First-principles data

compound; space group; case; functional; cell volume per atom [Å^3/atom]
CSi3; P3m1; ε_[0001] = -0.5%, uniaxial; GFN1-xTB (tight binding); 16.2
In4PAs3; I-42m; -; r²SCAN; 27.8
Ag2TaNbO6; R3; -; PET-MAD-S 1.6 (machine-learned potential); 12.1
Y2TaNbO8; P2; at a pressure of 8 GPa; r²SCAN; 11.7